Calculated properties

At the r2SCAN level, interstitial N at the Σ5 (310)[001] symmetric tilt grain boundary in θ-CuAl2 (solute coverage of 1.1 nm⁻²) (remark: not checked against measurements; may include another fault beside the boundary) shows a segregation energy from the same sort of site in bulk CuAl2 (negative if bound) at the most stable site of -0.18 eV.